When copper aluminum diselenide (CuAlSe₂) in R3m is calculated with r2SCAN, the rms displacement at 298 K (Cu, c) is 0.204 Å, the rms displacement at 298 K (Cu, perpendicular to c) is 0.135 Å, the rms displacement at 298 K (Al, c) is 0.108 Å, the rms displacement at 298 K (Al, perpendicular to c) is 0.103 Å, the rms displacement at 298 K (Se, c) is 0.103 Å and the rms displacement at 298 K (Se, perpendicular to c) is 0.107 Å.

We ran r2SCAN on the strontium iron nitride Sr₃FeN₃ in Cmcm and found that its rms displacement at 298 K (N, a) is 0.099 Å, its rms displacement at 298 K (N, b) is 0.091 Å and its rms displacement at 298 K (N, c) is 0.099 Å.

When Cu2 Hg1 S3 Si1 Te1 in Cm is calculated with r2SCAN, the rms displacement at 298 K (Cu, b) is 0.132 Å and the rms displacement at 298 K (Hg, b) is 0.185 Å.

We ran r2SCAN on the zinc manganese selenide Zn₄MnSe₅ in R3m and found that its rms displacement at 298 K (Zn, c) is 0.117 Å, its rms displacement at 298 K (Zn, perpendicular to c) is 0.116 Å, its rms displacement at 298 K (Mn, c) is 0.114 Å, its rms displacement at 298 K (Mn, perpendicular to c) is 0.129 Å, its rms displacement at 298 K (Se, c) is 0.102 Å and its rms displacement at 298 K (Se, perpendicular to c) is 0.104 Å.

We ran r2SCAN+U on Bi1 Fe1 O6 Sr1 Ti1 in R3 and found that its rms displacement at 298 K (Sr, c) is 0.086 Å, its rms displacement at 298 K (Sr, perpendicular to c) is 0.084 Å, its rms displacement at 298 K (Bi, c) is 0.066 Å, its rms displacement at 298 K (Bi, perpendicular to c) is 0.089 Å, its rms displacement at 298 K (Fe, c) is 0.070 Å and its rms displacement at 298 K (Fe, perpendicular to c) is 0.068 Å.

We ran r2SCAN+rVV10 on the vanadium tungsten selenide V₃WSe₈ in Cm and found that its rms displacement at 298 K (Se, a) is 0.091 Å, its rms displacement at 298 K (Se, b) is 0.081 Å and its rms displacement at 298 K (Se, c) is 0.081 Å.

When the magnesium tantalum vanadium oxide MgTaV₂O₆ in P1 is calculated with r2SCAN+U, the rms displacement at 298 K (V, a) is 0.062 Å, the rms displacement at 298 K (V, b) is 0.062 Å, the rms displacement at 298 K (V, c) is 0.062 Å, the rms displacement at 298 K (O, a) is 0.070 Å, the rms displacement at 298 K (O, b) is 0.070 Å and the rms displacement at 298 K (O, c) is 0.072 Å.

We ran r2SCAN on Cs1 F1 O7 P2 Si1 in P2₁ and found that its rms displacement at 298 K (Cs, a) is 0.133 Å, its rms displacement at 298 K (Cs, b) is 0.139 Å, its rms displacement at 298 K (Cs, c) is 0.144 Å, its rms displacement at 298 K (Si, a) is 0.065 Å, its rms displacement at 298 K (Si, b) is 0.079 Å and its rms displacement at 298 K (Si, c) is 0.091 Å.

When the silver scandium vanadium oxide AgScV₂O₇ in C2 is calculated with r2SCAN, the rms displacement at 298 K (V, a) is 0.078 Å, the rms displacement at 298 K (V, b) is 0.089 Å, the rms displacement at 298 K (V, c) is 0.078 Å, the rms displacement at 298 K (O, a) is 0.119 Å, the rms displacement at 298 K (O, b) is 0.116 Å and the rms displacement at 298 K (O, c) is 0.116 Å.

We ran r2SCAN+rVV10 on α-iodic acid and found that its rms displacement at 298 K (O, a) is 0.119 Å, its rms displacement at 298 K (O, b) is 0.114 Å and its rms displacement at 298 K (O, c) is 0.114 Å.

When BaAg2VSeS3 in P1 is calculated with r2SCAN, the rms displacement at 298 K (S, a) is 0.130 Å, the rms displacement at 298 K (S, b) is 0.125 Å and the rms displacement at 298 K (S, c) is 0.133 Å.

We ran r2SCAN on Ag2AlBS4 in I-4 and found that its rms displacement at 298 K (S, c) is 0.109 Å and its rms displacement at 298 K (S, perpendicular to c) is 0.095 Å.

We ran r2SCAN on Cu2ZnGeSe2S2 in Fmm2 and found that its rms displacement at 298 K (Ge, a) is 0.089 Å, its rms displacement at 298 K (Ge, b) is 0.087 Å, its rms displacement at 298 K (Ge, c) is 0.085 Å, its rms displacement at 298 K (Se, a) is 0.100 Å, its rms displacement at 298 K (Se, b) is 0.090 Å and its rms displacement at 298 K (Se, c) is 0.090 Å.

We ran r2SCAN+rVV10 on In2 Mn1 S3 Se1 in P1 and found that its rms displacement at 298 K (Se, a) is 0.114 Å, its rms displacement at 298 K (Se, b) is 0.121 Å, its rms displacement at 298 K (Se, c) is 0.122 Å, its rms displacement at 298 K (S, a) is 0.121 Å, its rms displacement at 298 K (S, b) is 0.119 Å and its rms displacement at 298 K (S, c) is 0.116 Å.

We ran r2SCAN on BeGeAsP in I212121 and found that its rms displacement at 298 K (As, a) is 0.074 Å, its rms displacement at 298 K (As, b) is 0.075 Å, its rms displacement at 298 K (As, c) is 0.074 Å, its rms displacement at 298 K (P, a) is 0.075 Å, its rms displacement at 298 K (P, b) is 0.075 Å and its rms displacement at 298 K (P, c) is 0.075 Å.

We ran r2SCAN on Ag2Ga2TeS3 in C2 and found that its rms displacement at 298 K (Te, a) is 0.148 Å, its rms displacement at 298 K (Te, b) is 0.110 Å, its rms displacement at 298 K (Te, c) is 0.118 Å, its rms displacement at 298 K (S, a) is 0.114 Å, its rms displacement at 298 K (S, b) is 0.113 Å and its rms displacement at 298 K (S, c) is 0.113 Å.

We ran r2SCAN+rVV10 on Fe1 In2 Se3 Te1 in P1 and found that its rms displacement at 298 K (Fe, a) is 0.123 Å, its rms displacement at 298 K (Fe, b) is 0.120 Å, its rms displacement at 298 K (Fe, c) is 0.125 Å, its rms displacement at 298 K (In, a) is 0.128 Å, its rms displacement at 298 K (In, b) is 0.124 Å and its rms displacement at 298 K (In, c) is 0.123 Å.

We ran r2SCAN on Ag1 O8 Te2 Y1 in I4̄ and found that its rms displacement at 298 K (Ag, c) is 0.097 Å, its rms displacement at 298 K (Ag, perpendicular to c) is 0.100 Å, its rms displacement at 298 K (Y, c) is 0.081 Å, its rms displacement at 298 K (Y, perpendicular to c) is 0.079 Å, its rms displacement at 298 K (Te, c) is 0.091 Å and its rms displacement at 298 K (Te, perpendicular to c) is 0.075 Å.

We ran r2SCAN on the barium tin oxide BaSn₂O₃ in C2 and found that its rms displacement at 298 K (O, a) is 0.141 Å, its rms displacement at 298 K (O, b) is 0.133 Å and its rms displacement at 298 K (O, c) is 0.125 Å.

We ran r2SCAN on Ba1 Cr1 O6 Te1 in C2 and found that its rms displacement at 298 K (Te, a) is 0.067 Å, its rms displacement at 298 K (Te, b) is 0.066 Å, its rms displacement at 298 K (Te, c) is 0.081 Å, its rms displacement at 298 K (O, a) is 0.094 Å, its rms displacement at 298 K (O, b) is 0.095 Å and its rms displacement at 298 K (O, c) is 0.097 Å.

When potassium metaarsenate (KAsO₃) in P2₁2₁2₁ is calculated with r2SCAN, the rms displacement at 298 K (O, a) is 0.141 Å, the rms displacement at 298 K (O, b) is 0.185 Å and the rms displacement at 298 K (O, c) is 0.184 Å.

When the silver manganese indium sulfide Ag₂MnInS₄ in I4̄ is calculated with r2SCAN, the rms displacement at 298 K (S, c) is 0.138 Å and the rms displacement at 298 K (S, perpendicular to c) is 0.134 Å.

When the bismuth zinc cobalt oxide Bi₂ZnCoO₆ in R3 is calculated with r2SCAN+U, the rms displacement at 298 K (O, c) is 0.087 Å and the rms displacement at 298 K (O, perpendicular to c) is 0.084 Å.

When Cu1 O4 P1 Tl1 in C2/c is calculated with r2SCAN, the rms displacement at 298 K (P, a) is 0.100 Å, the rms displacement at 298 K (P, b) is 0.094 Å, the rms displacement at 298 K (P, c) is 0.092 Å, the rms displacement at 298 K (O, a) is 0.130 Å, the rms displacement at 298 K (O, b) is 0.122 Å and the rms displacement at 298 K (O, c) is 0.113 Å.

When Ag2Al2TeS3 in C2 is calculated with r2SCAN, the rms displacement at 298 K (Te, a) is 0.142 Å, the rms displacement at 298 K (Te, b) is 0.110 Å, the rms displacement at 298 K (Te, c) is 0.115 Å, the rms displacement at 298 K (S, a) is 0.111 Å, the rms displacement at 298 K (S, b) is 0.111 Å and the rms displacement at 298 K (S, c) is 0.112 Å.

When Al1 F1 O4 Se1 in C2/c is calculated with r2SCAN, the rms displacement at 298 K (O, a) is 0.087 Å, the rms displacement at 298 K (O, b) is 0.096 Å, the rms displacement at 298 K (O, c) is 0.099 Å, the rms displacement at 298 K (F, a) is 0.098 Å, the rms displacement at 298 K (F, b) is 0.089 Å and the rms displacement at 298 K (F, c) is 0.066 Å.

We ran r2SCAN+rVV10 on antarcticite (CaCl₂·6H₂O) and found that its rms displacement at 298 K (Ca, c) is 0.104 Å, its rms displacement at 298 K (Ca, perpendicular to c) is 0.118 Å, its rms displacement at 298 K (O, c) is 0.156 Å, its rms displacement at 298 K (O, perpendicular to c) is 0.134 Å, its rms displacement at 298 K (H, c) is 0.222 Å and its rms displacement at 298 K (H, perpendicular to c) is 0.189 Å.

When Sr2BiGaSe5 in Cmc21 is calculated with r2SCAN+rVV10, the rms displacement at 298 K (Ga, a) is 0.097 Å, the rms displacement at 298 K (Ga, b) is 0.106 Å, the rms displacement at 298 K (Ga, c) is 0.109 Å, the rms displacement at 298 K (Se, a) is 0.098 Å, the rms displacement at 298 K (Se, b) is 0.111 Å and the rms displacement at 298 K (Se, c) is 0.109 Å.

When CuHg2BS4 in I-4 is calculated with r2SCAN, the rms displacement at 298 K (S, c) is 0.103 Å and the rms displacement at 298 K (S, perpendicular to c) is 0.096 Å.

We ran r2SCAN+rVV10 on the nickel gallium telluride NiGa₂Te₄ in P1 and found that its rms displacement at 298 K (Te, a) is 0.116 Å, its rms displacement at 298 K (Te, b) is 0.112 Å and its rms displacement at 298 K (Te, c) is 0.112 Å.

When the manganese indium gallium oxide MnInGaO₄ in Imma is calculated with r2SCAN+U, the rms displacement at 298 K (Mn, a) is 0.079 Å, the rms displacement at 298 K (Mn, b) is 0.080 Å, the rms displacement at 298 K (Mn, c) is 0.076 Å, the rms displacement at 298 K (In, a) is 0.071 Å, the rms displacement at 298 K (In, b) is 0.058 Å and the rms displacement at 298 K (In, c) is 0.066 Å.

We ran r2SCAN+rVV10 on S1 Te4 Zn5 in Imm2 and found that its rms displacement at 298 K (Zn, a) is 0.122 Å, its rms displacement at 298 K (Zn, b) is 0.117 Å, its rms displacement at 298 K (Zn, c) is 0.121 Å, its rms displacement at 298 K (Te, a) is 0.105 Å, its rms displacement at 298 K (Te, b) is 0.100 Å and its rms displacement at 298 K (Te, c) is 0.105 Å.